Simulation summary

With r2SCAN, we obtain for N$_{O}$-Ta$_{Hf}$ in baddeleyite-type HfO$_2$ (on the O site with 4 Hf neighbours at a mean 2.20 Å, net spin 1 μB at charge +1 and 0 μB at charge 0, in a metastable form at charge +1) (remark: one charge is never the lowest (negative U); such barriers missed their lab check, and real ones can be far lower) a classical e⁻ capture barrier (CCD curve crossing, q$_{initial}$ = +1) of 1.71 eV. Calculations on N$_{O}$-Sn$_{In}$ in InGaZnO$_4$ (space group P2/m) (with its cations ordered, on the In site with 6 O neighbours at a mean 2.19 Å and the O site with 1 Ga + 3 In neighbours at a mean 2.15 Å, net spin 1 μB at charge +3 and 2 μB at charge +2, in a metastable form at charge +2) with DD-r2SCAN (remark: it has rearranged away from the named sites; one charge is never the lowest (negative U); the pair isn't bound at some charges; one vibration describes it poorly; from an extrapolated curve; such barriers missed their lab check, and real ones can be far lower) yield a classical e⁻ capture barrier (CCD curve crossing, q$_{initial}$ = +3) of 0.07 eV, a nonradiative electron capture barrier in the Marcus approximation, charge state +3 before capture of 0.06 eV and a Marcus activation energy for hole capture by the defect in charge state +2 of 0.72 eV. Calculations on Au$_{Si}$ in zincblende SiGe (space group F-43m) (an ordered alloy, net spin 1 μB at charge 0 and 0 μB at charge -1) with HSE06 (remark: the spin is unsure; from an extrapolated curve; such barriers missed their lab check, and real ones can be far lower) yield a classical barrier for hole capture at charge state -1 (configuration-coordinate diagram) of 0.43 eV. With HSE06, we obtain for Zn on Si's site next to interstitial Cu in diamond cubic Si (space group Fd-3m) (net spin 1 μB at charge 0 and 0 μB at charge -1) (remark: the carrier changes its orbital on the way; such barriers missed their lab check, and real ones can be far lower) a classical e⁻ capture barrier (CCD curve crossing, q$_{initial}$ = 0) of 1.08 eV, a nonradiative electron capture barrier in the Marcus approximation, charge state 0 before capture of 0.98 eV and a Marcus activation energy for hole capture by the defect in charge state -1 of 0.14 eV.